Computed values

Q: What does r2SCAN meta-GGA give for Ti substituting for Co at the Σ9 (221)[1-10] symmetric tilt grain boundary in fluorite CoSi2 (one solute per 1.27 nm² of boundary area) (remark: not checked against measurements; the solute relaxes over 1 Å off that site)?
A: The segregation energy from its most stable form, off the lattice sites beside an empty Co site, in bulk CoSi2 (negative if bound) (most stable site) is -2.04 eV.

Q: What does rev-vdW-DF2 give for Mo on the Co sublattice at the coincidence-matched interface of Si-terminated CoSi2(111) and bilayer graphene (a single solute atom per 1.10 nm², 3:7 in-plane cell ratio, misoriented by 10.9°, graphene strained 0.1%/0.1%) (remark: not checked against measurements; an idealized interface, with no sites tried inside the graphene; a lower, rearranged form isn't counted)?
A: The segregation energy from its most stable form, off the lattice sites beside an empty Co site, in bulk CoSi2 (negative if bound) (most stable site) is -0.53 eV.